First-principles data

The (012) surface of BaYCo2O5 [Pmma] (ending in half a plane of O over 2 O, 2 O, Co, Ba2Y2Co2, Co, 2 O, 2 O, 2 O and 2 O) was studied in r2SCAN meta-GGA, where its Δz of surface O (positive away from the slab center) equals -0.15 Å.
Within r²SCAN+rVV10, the rocksalt LaTe(110) surface (top layer half a layer of LaTe, then LaTe) is found to have a Δz of surface La (positive away from the slab center) of -0.39 Å and a Δz of surface Te (positive away from the slab center) of 0.17 Å.